Formula, Symmetry, System, Functional, Remark, Average electron effective mass [mₑ]
Na3TaS4, I-42m, -, DFT-r2SCAN, -, 1.13
Y₂La₂Ba₃O₉, R3, -, mBEEF, -, 0.69
ordered MgS₀.₈Se₀.₂, I4/mmm, -, DFT-HSE06, doubtful, 0.33
ScAlV2O8, I-4m2, -, DFT-r2SCAN, -, 1.43
PtSnTiS₆, Cm, "atomically thin sheet, thickness of 2 layers", DFT-HSE06, doubtful, 0.64
AsSe2, C2, "sheet, 1 layer", rVV10, -, 0.55
NbGaO₄, C2/m, -, DFT-r2SCAN, -, 1.77
MgCs₂Br₄, I4/mmm, -, r2SCAN+SOC, -, 0.38
TiLi₂KCsSe₄, P2, -, DFT-PBEsol, doubtful, 1.78
KTl2AgH4, Imm2, -, DFT-PBEsol, doubtful: the gap is so narrow that the bands may be inverted, 0.33
Hg₂MgS₃, Imm2, -, revTPSS, -, 0.11
ordered LaTa₀.₅Nb₀.₅O₄, C2, -, DFT-r2SCAN, -, 2.84